Computed values

Q: What does scalar-relativistic ωB97M-V give for a free pair of neutral lithium and barium atoms (lowest-energy electronic solution found, vs. two non-interacting atoms) (remark: not checked against measurements)?
A: The interaction energy (0.8 Å apart) is 99.46 eV, the interaction energy (0.9 Å apart) is 67.79 eV, the interaction energy (1 Å apart) is 47.71 eV, the interaction energy (1.1 Å apart) is 34.12 eV, the interaction energy (1.2 Å apart) is 24.50 eV and the interaction energy (1.3 Å apart) is 17.59 eV.

Q: What does scalar-relativistic ωB97M-V give for a free pair of neutral zinc and antimony atoms (lowest-energy electronic solution found, vs. two non-interacting atoms) (remark: not checked against measurements)?
A: The interaction energy (0.3 Å apart) is 9372.1 eV, the interaction energy (0.35 Å apart) is 6291.2 eV, the interaction energy (0.4 Å apart) is 4424.3 eV, the interaction energy (0.45 Å apart) is 3152.4 eV, the interaction energy (0.5 Å apart) is 2243.0 eV and the interaction energy (0.6 Å apart) is 1217.0 eV.

Task: estimate the scalar-relativistic LDA result for a free pair of neutral oxygen and chlorine atoms (lowest-energy electronic solution found, vs. two non-interacting atoms) (remark: not checked against measurements).
Answer: interaction energy (0.8 Å apart) 65.95 eV, interaction energy (0.9 Å apart) 33.53 eV, interaction energy (1 Å apart) 15.47 eV, interaction energy (1.1 Å apart) 5.502 eV, interaction energy (1.2 Å apart) 0.114 eV and interaction energy (1.3 Å apart) -2.679 eV

Q: What does scalar-relativistic LDA give for a free pair of neutral rubidium and hafnium atoms (lowest-energy electronic solution found, vs. two non-interacting atoms) (remark: not checked against measurements)?
A: The interaction energy (0.8 Å apart) is 548.7 eV, the interaction energy (0.9 Å apart) is 341.2 eV and the interaction energy (1 Å apart) is 217.3 eV.

Task: estimate the scalar-relativistic LDA result for an isolated pair of neutral Co and Se atoms (lowest electronic state found, relative to the separate atoms) (remark: not checked against measurements).
Answer: interaction energy (1.2 Å apart) 33.06 eV, interaction energy (1.3 Å apart) 18.45 eV, interaction energy (1.4 Å apart) 9.315 eV, interaction energy (1.5 Å apart) 3.591 eV, interaction energy (1.6 Å apart) -0.160 eV and interaction energy (1.8 Å apart) -3.838 eV

Task: estimate the scalar-relativistic CCSD(T) result for a free pair of neutral cobalt and iodine atoms (lowest-energy electronic solution found, vs. two non-interacting atoms) (remark: not checked against measurements).
Answer: interaction energy (0.9 Å apart) 258.2 eV, interaction energy (1 Å apart) 158.9 eV, interaction energy (1.1 Å apart) 99.07 eV, interaction energy (1.2 Å apart) 63.98 eV, interaction energy (1.3 Å apart) 41.10 eV and interaction energy (1.4 Å apart) 25.83 eV

Q: What does scalar-relativistic Hartree-Fock give for a free pair of neutral calcium and cadmium atoms (lowest-energy electronic solution found, vs. two non-interacting atoms) (remark: not checked against measurements)?
A: The interaction energy (2 Å apart) is 6.093 eV, the interaction energy (2.2 Å apart) is 3.733 eV, the interaction energy (2.4 Å apart) is 2.363 eV, the interaction energy (2.6 Å apart) is 1.585 eV, the interaction energy (2.8 Å apart) is 1.013 eV and the interaction energy (3 Å apart) is 0.615 eV.

Task: estimate the scalar-relativistic LDA result for a free pair of neutral nitrogen and vanadium atoms (lowest-energy electronic solution found, vs. two non-interacting atoms) (remark: not checked against measurements).
Answer: interaction energy (0.35 Å apart) 974.3 eV, interaction energy (0.4 Å apart) 703.5 eV, interaction energy (0.45 Å apart) 518.7 eV, interaction energy (0.5 Å apart) 382.1 eV, interaction energy (0.6 Å apart) 203.9 eV and interaction energy (0.7 Å apart) 107.4 eV